formula; space group; method; result
Ba3SiO5; I4/mcm, tetragonal; r2SCAN; "rms displacement of Ba along c at 298 K 0.094 Å; u_rms of Ba perpendicular to c at 298 K 0.093 Å; rms displacement of Si along c at 298 K 0.067 Å; u_rms of Si perpendicular to c at 298 K 0.080 Å; rms displacement of O along c at 298 K 0.115 Å; u_rms of O perpendicular to c at 298 K 0.120 Å"
cesium gadolinium mercury selenide CsGdHgSe3; Cmcm, orthorhombic; r²SCAN+rVV10; "rms displacement of Cs along the a axis at 298 K 0.144 Å; square root of the b-axis mean-square displacement of Cs at 298 K 0.133 Å; rms displacement of Cs along c at 298 K 0.180 Å; rms displacement of Gd along the a axis at 298 K 0.095 Å; square root of the b-axis mean-square displacement of Gd at 298 K 0.125 Å; rms displacement of Gd along c at 298 K 0.099 Å"
FeGaIrO6; P-31c; r²SCAN+U; "rms displacement of O along c at 298 K 0.075 Å; u_rms of O perpendicular to c at 298 K 0.068 Å"
Ca2BN2Cl; Pnma, orthorhombic; r2SCAN; "rms displacement of Ca along the a axis at 298 K 0.092 Å; square root of the b-axis mean-square displacement of Ca at 298 K 0.089 Å; rms displacement of Ca along c at 298 K 0.102 Å; rms displacement of B along the a axis at 298 K 0.090 Å; square root of the b-axis mean-square displacement of B at 298 K 0.095 Å; rms displacement of B along c at 298 K 0.088 Å"
ordered Hf0.5Zr0.5Se0.5S2.5; Pm, monoclinic; r²SCAN+rVV10; "rms displacement of Se along the a axis at 298 K 0.101 Å; square root of the b-axis mean-square displacement of Se at 298 K 0.098 Å; rms displacement of Se along c at 298 K 0.102 Å; rms displacement of S along the a axis at 298 K 0.091 Å; square root of the b-axis mean-square displacement of S at 298 K 0.095 Å; rms displacement of S along c at 298 K 0.099 Å"
YP5O14; C2/c; r2SCAN; "rms displacement of O along the a axis at 298 K 0.112 Å; square root of the b-axis mean-square displacement of O at 298 K 0.110 Å; rms displacement of O along c at 298 K 0.106 Å"
CuFe2Rh3S8; R3m; r2SCAN; "rms displacement of Cu along c at 298 K 0.094 Å; u_rms of Cu perpendicular to c at 298 K 0.092 Å; rms displacement of Fe along c at 298 K 0.086 Å; u_rms of Fe perpendicular to c at 298 K 0.089 Å; rms displacement of Rh along c at 298 K 0.070 Å; u_rms of Rh perpendicular to c at 298 K 0.065 Å"
CsEr6CI12; R-3, rhombohedral; r²SCAN+rVV10; "rms displacement of Cs along c at 298 K 0.201 Å; u_rms of Cs perpendicular to c at 298 K 0.197 Å; rms displacement of Er along c at 298 K 0.100 Å; u_rms of Er perpendicular to c at 298 K 0.104 Å; rms displacement of C along c at 298 K 0.150 Å; u_rms of C perpendicular to c at 298 K 0.133 Å"
K2PbO3; Cmc21; r2SCAN; "rms displacement of K along the a axis at 298 K 0.128 Å; square root of the b-axis mean-square displacement of K at 298 K 0.139 Å; rms displacement of K along c at 298 K 0.139 Å; rms displacement of Pb along the a axis at 298 K 0.106 Å; square root of the b-axis mean-square displacement of Pb at 298 K 0.106 Å; rms displacement of Pb along c at 298 K 0.080 Å"
Ba2InSbO; P21/m, monoclinic; r²SCAN+rVV10; "rms displacement of Ba along the a axis at 298 K 0.120 Å; square root of the b-axis mean-square displacement of Ba at 298 K 0.104 Å; rms displacement of Ba along c at 298 K 0.116 Å; rms displacement of In along the a axis at 298 K 0.113 Å; square root of the b-axis mean-square displacement of In at 298 K 0.113 Å; rms displacement of In along c at 298 K 0.116 Å"
platinum tin sulfide PtSn3S8; R-3m, rhombohedral; r²SCAN+rVV10; "rms displacement of Pt along c at 298 K 0.104 Å; u_rms of Pt perpendicular to c at 298 K 0.066 Å; rms displacement of Sn along c at 298 K 0.130 Å; u_rms of Sn perpendicular to c at 298 K 0.077 Å; rms displacement of S along c at 298 K 0.111 Å; u_rms of S perpendicular to c at 298 K 0.089 Å"
Ca2YW2O8(AsO4); I41/a, tetragonal; r2SCAN; "rms displacement of Ca along c at 298 K 0.087 Å; u_rms of Ca perpendicular to c at 298 K 0.085 Å; rms displacement of Y along c at 298 K 0.065 Å; u_rms of Y perpendicular to c at 298 K 0.071 Å; rms displacement of W along c at 298 K 0.079 Å; u_rms of W perpendicular to c at 298 K 0.068 Å"
SrTiSi3O9; P-6c2; r2SCAN; "rms displacement of O along c at 298 K 0.099 Å; u_rms of O perpendicular to c at 298 K 0.087 Å"
x-Ca2SiO4; -; r2SCAN; "rms displacement of O along the a axis at 298 K 0.109 Å; square root of the b-axis mean-square displacement of O at 298 K 0.103 Å; rms displacement of O along c at 298 K 0.112 Å"
BaBiO(BO3); C2/m, monoclinic; r2SCAN; "rms displacement of Ba along the a axis at 298 K 0.098 Å; square root of the b-axis mean-square displacement of Ba at 298 K 0.101 Å; rms displacement of Ba along c at 298 K 0.099 Å; rms displacement of Bi along the a axis at 298 K 0.099 Å; square root of the b-axis mean-square displacement of Bi at 298 K 0.092 Å; rms displacement of Bi along c at 298 K 0.093 Å"
Ba3V2O3S4; P63; r2SCAN; "rms displacement of S along c at 298 K 0.097 Å; u_rms of S perpendicular to c at 298 K 0.119 Å"